PBE+U run on Gd3PtGe2 (space group Pnma) finished: net magnetic moment μ = 3.7 μ_B/atom
PBE+U run on MnFe₃Sb₈O₁₆ (space group C222, #21) finished: net magnetic moment μ = 0.0 μ_B/atom
DFT (LDA) run on FeZnTe₂ (space group P4̄m2, #115), +3.6% biaxial strain parallel to (001) finished: net magnetic moment μ = 0.0 μ_B/atom
DFT-PBEsol run on HgBa₂CoO₄ (space group P4/mmm, #123) finished: net magnetic moment μ = 0.2 μ_B/atom
DFT-r2SCAN run on Li2FeS2O8 (space group P21/c) finished: net magnetic moment μ = 0.0 μ_B/atom
PBE+U run on Gd₄Ir₇Ga₆ (space group Im3̄m, #229) finished: net magnetic moment μ = 1.7 μ_B/atom
DFT-PBEsol run on Fe₅Co₂Pd₂Ni (space group Amm2, #38), under uniaxial strain of +2% in the [100] direction, other dimensions fixed finished: net magnetic moment μ = 1.9 μ_B/atom
DFT-r2SCAN run on B2 FeCo finished: net magnetic moment μ = 2.4 μ_B/atom [expt.: saturation moment per atom 2.5 μB (ordered CsCl type, 298 K, atomically ordered, approximate value)]
optB86b-vdW run on MnCoSn (space group P63/mmc) finished: net magnetic moment μ = 1.1 μ_B/atom [expt.: saturation moment per atom 0.7 μB (Ni2In type)]
WC run on Co₂Ag₃Cu (space group P2/m, #10) finished: net magnetic moment μ = 0.6 μ_B/atom
DFT-PBEsol run on Fe₂Co₃Ni₃ (space group Pmmm, #47), +4.5% biaxial strain parallel to (001) finished: net magnetic moment μ = 1.5 μ_B/atom
PBE+U run on Gd₃Au₆Sn₃Si₂ (space group Pmmn, #59) finished: net magnetic moment μ = 0.0 μ_B/atom
DFT-PBE run on FeCo₂ (space group P3̄m1, #164) finished: net magnetic moment μ = 1.9 μ_B/atom
PBE+U run on Gd₂Mn₃Ru (space group Ama2, #40) finished: net magnetic moment μ = 0.0 μ_B/atom
DFT-PBE run on Fe₄Pt (space group R3̄m, #166) finished: net magnetic moment μ = 2.3 μ_B/atom
PBE+U run on SrCa2Co2O6 (space group I4/mmm) finished: net magnetic moment μ = 0.0 μ_B/atom